DFT results

BaMgNF (P4/nmm) by DFT (r2SCAN) → calculated VBM–CBM gap 2.86 eV